ThMn2Ge2 (I4/mmm): theory against experiment

### Lattice constant c
| source | value | notes |
|---|---|---|
| PBEsol | 10.69 Å | calculated |
| lab | 10.93 Å | ThCr2Si2 type |
| lab | 10.924 Å | ThCu2Si2 type, 293 K |
| lab | 10.906 Å | ThCu2Si2 type, 77 K |
| lab | 10.907 Å | ThCr2Si2 type, powder, X-ray diffraction |

### Lattice constant a
| source | value | notes |
|---|---|---|
| PBEsol | 3.982 Å | calculated |
| lab | 4.085 Å | ThCu2Si2 type, 293 K |